Calculated properties

Ge–Ge bond cleavage in Ge(OH)3-GeH3 (Ge cluster model) by H2O, assisted by H3PO4, in aqueous solution, extra explicit waters: 3, etchant: 1 M, mechanism: associative | LC-ωPBE-D3(BJ)/SMD//B3LYP-D4 (remark: this method missed its lab check; in ωB97M-V/SMD it lies below a neighboring minimum, so is no barrier from that side) | free energy of TS1 (Ge–O formation with H transfer) relative to the isolated reactants at 25 °C 42.8 kJ mol⁻¹ | Gibbs energy of the fourth transition state relative to the separated reactants (Ge-Ge breaks and H transfer, 25 °C) 172.1 kJ/mol | free energy of TS5 (2 H transfers) relative to isolated reactants at 25 °C 160.5 kJ mol⁻¹
Si–N bond-breaking reaction of Si(NH2)F2-NHSiH3 (a cluster representing silicon nitride) with F⁻ and NH4⁺ in water, with 3 extra water molecules treated explicitly, 1 mol L⁻¹ preassembled etchant, via an associative pathway | PBE0-D3(BJ)/SMD//B3LYP-D4 (remark: this method missed its lab check; the vibrations don't confirm a saddle) | G_rel of the 1st TS (forming Si–F bond, 25 °C, zero at separated reactants) 30.1 kJ mol⁻¹